DFT results

monazite-type LaAsO4 [P21/c] | r²SCAN+rVV10 | density: 5.61 g/cm³ | cohesive energy: 5.75 eV/atom